Calculated properties

| formula | system | functional | remark | result |
|---|---|---|---|---|
| monoclinic hafnium(IV) oxide | vanadium substituting for Hf, charge +2, spin 1/2, about C1 symmetry, nucleus: O with 3 Hf at 2.05 to 2.14 Å, 2.55 Å from the atom with the most spin | HSE | a lower, rearranged state exists | isotropic hyperfine interaction with the oxygen-17 nucleus -17.5 MHz; A_dip(¹⁷O) (A∥ = A_iso + 2A_dip) -19.0 MHz; ¹⁷O quadrupole coupling constant -1.08 MHz; asymmetry of the EFG tensor 0.64; N↑ − N↓ in the atom's Voronoi cell 0.111 electrons; s-orbital spin population in the atom's PAW sphere 0.003 electrons |
| sapphire (aluminum(III) oxide) | C substituting for Al adjacent to C substituting for Al (CAl–CAl), charge +3, spin 1/2, about C1 symmetry, nucleus: O with 4 Al at 1.87 to 2.05 Å, 2.47 Å from the atom with the most spin | PBEsol on HSE06 geometries | - | isotropic hyperfine interaction with the oxygen-17 nucleus -10.5 MHz; A_dip(¹⁷O) (A∥ = A_iso + 2A_dip) -25.3 MHz; ¹⁷O quadrupole coupling constant 0.97 MHz; N↑ − N↓ in the atom's Voronoi cell 0.157 electrons |
| monoclinic zirconium(IV) oxide | Y substituting for Zr adjacent to Nb substituting for Zr (YZr–NbZr), charge -1, spin 1/2, about C1 symmetry, nucleus: O with 3 Zr at 2.16 to 2.27 Å and 1 Nb at 2.17 Å, 2.17 Å from the atom with the most spin | r2SCAN on HSE06 geometries | in a test radical the isotropic part was over 25% off the all-electron value | isotropic hyperfine interaction with the oxygen-17 nucleus -1.16 MHz; A_dip(¹⁷O) (A∥ = A_iso + 2A_dip) -2.91 MHz |